{"formula": "orthorhombic BiGa(SeO3)3", "sg": "P212121, #19", "xc": "DFT-r2SCAN", "energy separation between the two highest valence bands [eV]": 0.00}
{"formula": "tetragonal NdOBr (neodymium oxybromide)", "sg": "P4/nmm, #129", "xc": "DFT-r2SCAN", "energy separation between the two highest valence bands [eV]": 0.02}
{"formula": "Tl2NiPd3Se6", "sg": "P-3m1", "xc": "DFT-r2SCAN", "energy separation between the two highest valence bands [eV]": 0.51}
{"formula": "monoclinic TbMoO4Cl", "sg": "C2/m, #12", "xc": "DFT-r2SCAN", "energy separation between the two highest valence bands [eV]": 0.23}
{"formula": "monoclinic C10H12Ag2N2O6S8", "sg": "P21/c, #14", "xc": "r2SCAN+rVV10", "energy separation between the two highest valence bands [eV]": 0.00}
{"formula": "monoclinic C2F4 (tetrafluoroethylene)", "sg": "P21/c, #14", "xc": "r2SCAN+rVV10", "energy separation between the two highest valence bands [eV]": 0.29}
{"formula": "triclinic C6H12CaN4O9S2", "sg": "P-1, #2", "xc": "r2SCAN+rVV10", "energy separation between the two highest valence bands [eV]": 0.01}
{"formula": "trigonal Na2HfBr6", "sg": "P-31m, #162", "xc": "r2SCAN+rVV10", "energy separation between the two highest valence bands [eV]": 0.19}
{"formula": "tetragonal K2HfI2Br4", "sg": "I4/mmm, #139", "xc": "r2SCAN+rVV10", "energy separation between the two highest valence bands [eV]": 0.00}
{"formula": "triclinic C19H14FNO2", "sg": "P-1, #2", "xc": "r2SCAN+rVV10", "energy separation between the two highest valence bands [eV]": 0.04}
{"formula": "jarlite-type Na2Sr7Al6F34", "xc": "DFT-r2SCAN", "energy separation between the two highest valence bands [eV]": 0.00}
{"formula": "Cs2MgHF3", "sg": "Immm", "xc": "DFT-r2SCAN", "energy separation between the two highest valence bands [eV]": 2.61}